DFT results

DFT (PBEsol) gives RP-phase Sr5Ti4O13 with 1 Ca_Sr per 2 f.u. (stress-free, space group P1, the ideal Ruddlesden-Popper cell's axes a ≤ b) (remark: not checked against measurements; includes local shifts around the defects) an average polar shift of Ti in the a direction of 0.009 angstrom, an average polar shift of Ti in the b direction of 0.016 angstrom and a mean polar displacement Δ_Ti along c of 0.001 angstrom. DFT (LDA) gives anatase-phase TiO2 with 1 In substituted for Ti and 1 Li inserted interstitially in a cell of 16 formula units (lowest-energy configuration found, zero stress, space group Pmm2, ideal anatase axes a ≤ b) (remark: not checked against measurements; functionals give different space groups; includes local shifts around the defects) an average polar shift of Ti in the a direction of 0.000 angstrom, an average polar shift of Ti in the b direction of 0.000 angstrom and a mean polar displacement Δ_Ti along c of 0.002 angstrom. DFT (PBEsol) predicts that Zr-substituted perovskite PbTiO3 (6 Zr on Ti sites per 8 formula units) (Cc (No. 9), one stress-free SQS cell, pseudocubic setting with a ≤ b ≤ c) (remark: not checked against measurements; includes local shifts around the defects) has an average polar shift of Ti in the a direction of 0.139 angstrom, an average polar shift of Ti in the b direction of 0.139 angstrom and a mean polar displacement Δ_Ti along c of 0.245 angstrom. DFT (PBEsol) gives Pb-substituted perovskite SrTiO3 (1 Pb on Sr sites per 8 formula units) (stress-free, space group R3, pseudocubic axes a ≤ b ≤ c) (remark: not checked against measurements; omits the quantum motion that keeps real SrTiO3 non-polar; includes local shifts around the defects) an average polar shift of Ti in the a direction of 0.065 angstrom, an average polar shift of Ti in the b direction of 0.065 angstrom and a mean polar displacement Δ_Ti along c of 0.065 angstrom. DFT (LDA) predicts that perovskite-phase BaTiO3 with La occupying 2 of the Ba sites and Sc occupying 2 of the Ti sites in 8 formula units (a single stress-free quasirandom cell with Cm symmetry, pseudocubic lattice constants a ≤ b ≤ c) (remark: not checked against measurements; includes local shifts around the defects) has an average polar shift of Ti in the a direction of 0.069 angstrom, an average polar shift of Ti in the b direction of 0.085 angstrom and a mean polar displacement Δ_Ti along c of 0.085 angstrom. r2SCAN+rVV10 predicts that perovskite-phase SrTiO3 with Ba occupying 1 of the Sr sites and Hf occupying 1 of the Ti sites in 8 formula units (one quasi-random cell, stress-free, space group R3, pseudocubic axes a ≤ b ≤ c) (remark: not checked against measurements; omits the quantum motion that keeps real SrTiO3 non-polar; includes local shifts around the defects) has an average polar shift of Ti in the a direction of 0.068 angstrom, an average polar shift of Ti in the b direction of 0.068 angstrom and a mean polar displacement Δ_Ti along c of 0.068 angstrom. DFT (PBEsol) gives In/P co-substituted rutile TiO2 (1 In and 1 P per 16 f.u., each replacing one Ti) (lowest-energy arrangement identified, zero stress, space group Cm (No. 8), axes of the ideal rutile cell with a ≤ b) (remark: not checked against measurements; undoped rutile TiO2 comes out much too soft; includes local shifts around the defects) an average polar shift of Ti in the a direction of 0.034 angstrom, an average polar shift of Ti in the b direction of 0.034 angstrom and a mean polar displacement Δ_Ti along c of 0.020 angstrom.